{"formula": "Ag2Ga2S3Te", "sg": "C2", "case": "+1.5% biaxial strain in the (001) plane", "xc": "HSE", "V/N [Å3/atom]": 24.2}
{"formula": "ZrPd2In", "sg": "Fm-3m, cubic", "xc": "DFT-LDA", "V/N [Å3/atom]": 16.9}
{"formula": "Ti2AgGa", "sg": "Fm-3m, cubic", "xc": "rMS-RPBEl", "V/N [Å3/atom]": 16.5}
{"formula": "ordered Si0.75Ge0.25O2", "sg": "R-3, rhombohedral", "xc": "rigid-ion Morse (force field)", "V/N [Å3/atom]": 8.2}